First-principles data

[PET-MAD-S 1.6 (machine-learned potential)] YSc4N5 (space group C2/m): bulk modulus B = 179 GPa
[PBE0@PBE] ZrNCl, 2D form, -1.5% uniaxial strain in its plane, at right angles to a shortest lattice vector: calculated band gap = 3.80 eV